First-principles data

Calculations on Na₂YInI₆ (space group R3) with DFT-PBEsol yield a static permittivity of 10.1.
Calculations on Ge6S5Se (space group C2/m) with DFT (LDA) (remark: without LO-TO splitting) yield a top optical phonon of 233 cm⁻¹.
With revTPSS, we obtain for Mo₂WB₂ (space group P4/mbm) a volume of 11.4 Å³ per atom.
With MACE-MPA-0 (machine-learned potential), we obtain for PtPdCu₂ (space group Fm3̄m) a lowest optical phonon at the zone centre (negative if imaginary) of 129.4 cm⁻¹.
With DFT (r2SCAN), we obtain for Ta4Nb2MoW5 (space group I4mm) a density of states within about 0.4 eV of the Fermi level of 0.728 states/eV per atom, a highest zone-centre vibration of the computed cell of 246.4 cm⁻¹ and an energy of mixing from Ta2NbMo3 and Ta2NbW3 in the P4/mmm structure of 0.003 meV/atom.
Calculations on CuSi2P3 (space group Imm2) with PET-OMAD-S (machine-learned potential) (remark: without LO-TO splitting) yield a top optical phonon of 515 cm⁻¹.
With optB86b-vdW, we obtain for TaIrPtZn (space group I4̄m2) a volume of 15.1 Å³ per atom.
With DFT (r2SCAN), we obtain for Ag₂P₂O₇ (space group C2/m) (+2.25% shear strain between [001] and [010]) a mean distance to the nearest neighbour of 1.636 Å, a shortest distance from O to its first shell of neighbours of 1.509 Å and a longest distance from O to its first shell of neighbours of 1.583 Å.
Calculations on ordered LiIn₀.₅Ga₀.₅Se₂ (space group I4̄) (+2% uniaxial strain along [001]) with hybrid DFT (HSE06) yield a calculated band gap of 2.85 eV.
Calculations on Zr₂CN (space group Pmma) with rMS-RPBEl (remark: doubtful: it includes the strain energy of another functional's geometry) yield an energy of formation of -1.18 eV per atom.
With MACE-MPA-0 (machine-learned potential), we obtain for K₂PbI₄ (space group C2/m) a shear modulus (Hill average) of 5.61 GPa, a Young's modulus (Hill average) of 14.49 GPa, a Poisson's ratio (Hill average) of 0.292, a longitudinal speed of sound in a polycrystal of 2.163 km/s, a transverse speed of sound in a polycrystal of 1.172 km/s and an elastic Debye temperature of 108.6 K.
Calculations on La₂Rh₃Ge (space group R3̄m) with WC yield a calculated band gap of 0.00 eV.
With vdW-DF3-opt2, we obtain for Cu2TiS3 (space group C2/m) a calculated smallest direct gap of 0.432 eV.
With DFT (LDA), we obtain for alpha-PbO (+1.6% uniaxial strain along [100]) a lowest optical phonon at the zone centre (negative if imaginary) of 90.51 cm⁻¹.
Calculations on BeCd₄S₂Se₃ (space group Imm2) with hybrid DFT (HSE06) yield a calculated band gap of 1.87 eV.
Calculations on HfSc₃Ni₂ (space group Fmm2) with DFT-PBEsol yield a lowest optical phonon at the zone centre (negative if imaginary) of 75.12 cm⁻¹.
With DFT-PBEsol, we obtain for La₃GaO (space group Pm3̄m) a volume of 24.1 Å³ per atom.
With optB88-vdW, we obtain for ordered In₀.₂₅Ga₀.₅Al₀.₂₅Sb (space group I4̄) (remark: doubtful: the gap is so narrow that the bands may be crossed or inverted) a calculated band gap of 0.10 eV.
Calculations on Cd₃Zn₃SeTe₅ (space group P3m1) with Stillinger-Weber (force field) yield a volume of 30.0 Å³ per atom.
With DFT (r2SCAN), we obtain for CsCuC₂ (space group P4/mmm) an energy of formation of 0.17 eV per atom.
Calculations on KNa₂Au₃SbP (space group R3m) (+1.6% biaxial strain in the (0001) plane, other dimensions held) with DFT-PBEsol yield a lowest optical phonon at the zone centre (negative if imaginary) of 38.18 cm⁻¹.
Calculations on Sc₃C (space group R3̄c) with DFT-PBEsol yield an elastic constant C33 of 177.5 GPa, an elastic constant C44 of 36.19 GPa, a Poisson's ratio (Hill average) of 0.279, a longitudinal speed of sound in a polycrystal of 6.577 km/s, a transverse speed of sound in a polycrystal of 3.643 km/s and an elastic Debye temperature of 457.0 K.
Calculations on Ba2AlNbO6 (space group Fm-3m) with DFT-PBEsol yield an energy of formation of -3.06 eV per atom.
Calculations on Ga₂Al₂N₃P (space group P3m1) with SevenNet-l3i5 (machine-learned potential) (remark: without LO-TO splitting) yield a top optical phonon of 721 cm⁻¹.
Calculations on Y₂GeS (space group I4̄2d) with PET-MAD-S 1.6 (machine-learned potential) yield an energy of formation of -1.19 eV per atom.
With hybrid DFT (HSE06), we obtain for In₂ZrF₆ (space group C2/m) (+2% uniaxial strain along [100], other dimensions held) a calculated band gap of 3.55 eV.
Calculations on TiF₃ (space group Pm3̄m) with PBEsol+DMFT yield a largest lasting moment of a d shell in the paramagnet of 0.972 μB and a largest instantaneous moment of a d shell of 1.209 μB.
With hybrid DFT (HSE06), we obtain for La2Pt2Al (space group Immm) a calculated band gap of 0.00 eV.
With DFT (r2SCAN), we obtain for In4N3As (space group P3m1) (-2.4% uniaxial strain along [0001]) a lattice constant a of 3.715 Å, a lattice constant c of 12.09 Å, a density of 6.620 g/cm³, a mean distance to the nearest neighbour of 2.210 Å and a mean transverse strain of 0.698 %.
Calculations on Ca4SnAs7 (space group Cm) with DFT (r2SCAN) (remark: doubtful) yield an energy of mixing from CaSn2 and CaAs2 in the Cmcm structure of 1.590 meV/atom.
With DFT (r2SCAN), we obtain for cubic Nb₃Sn (+2% uniaxial strain along [111]) a density of states within about 0.2 eV of the Fermi level of 1.307 states/eV per atom, an energy relative to the unstrained cell of 1.641 meV/atom and a uniaxial stress, positive in tension of 1.215 GPa.
With DFT (r2SCAN), we obtain for ordered In₂S₀.₅Se₀.₅ (space group C2/m) (+2% biaxial strain in the (001) plane) a lattice constant a of 13.36 Å, a lattice constant b of 4.165 Å, a lattice constant c of 6.979 Å, a density of 5.861 g/cm³, a mean distance to the nearest neighbour of 2.872 Å and a shortest distance from Se to its first shell of neighbours of 2.932 Å.